Simulation summary

When a Hf atom (in Cl2Hf; bonded to 2 Cl, and to 3 O of the surface) of the adsorbed product of the step O-H* + O-HfCl3* → (O)2HfCl2* + HCl (earlier: HfCl4 binds at O-H and loses Cl as HCl) on OH-terminated m-HfO₂(001) (7.6 bridging OH nm⁻²) (surface concentration Γ = 0.95 nm⁻²) is calculated with r2SCAN ΔSCF on r2SCAN+rVV10 geometries (remark: its lab check passed, but had no case like this; its calibration, in a metal, may not carry over; the product may have lower forms; less sure for a transition metal in a compound), the Hf 4f7/2 binding energy (referenced to the vacuum level of the adsorbate-free surface, calibrated to one measured line) is 21.64 eV.